First-principles data

According to DD-PBE0 on HSE06 geometries, Al_i in AlN (aluminum nitride) (charge 0, spin 1/2, about Cs symmetry, nucleus: Al with 4 N at 1.87 to 1.91 Å, 2.83 Å from the atom with the most spin) (remark: the isotropic part lacks core polarization) has an isotropic ²⁷Al hyperfine coupling a of 18.2 MHz and an axial ²⁷Al hyperfine coupling b (A∥ = a + 2b) of 1.09 MHz.

According to DD-PBE0 on HSE06 geometries, the V_O–V_O complex in alpha-Al2O3 [R-3c, no. 167] (charge -1, spin 1/2, about Ci symmetry, nucleus: Al with 5 O at 1.88 to 1.98 Å, 2.86 Å from the atom with the most spin, mean of 2 alike) (remark: the isotropic part lacks core polarization) has an isotropic ²⁷Al hyperfine coupling a of 41.5 MHz and an axial ²⁷Al hyperfine coupling b (A∥ = a + 2b) of 2.28 MHz.